Computed values

Task: estimate the r2SCAN result for chlorine trapped by the nitrogen vacancy in diniobium nitride [P$\bar{3}$1m, no. 162] (energetically most favorable N site, Cl adjacent to 6 Nb).
Answer: smallest ħω of the three localized Cl modes in a rigid host lattice 45 meV, intermediate ħω of the three localized Cl modes in a rigid host lattice 45 meV and highest vibrational mode energy ħω of Cl (host atoms fixed) 45 meV

Q: What does r2SCAN give for Cl trapped at a vacancy of Nb in NbN [P-6m2] (Cl next to 6 N and 8 Nb)?
A: The smallest ħω of the three localized Cl modes in a rigid host lattice is 27 meV, the intermediate ħω of the three localized Cl modes in a rigid host lattice is 27 meV and the highest vibrational mode energy ħω of Cl (host atoms fixed) is 40 meV.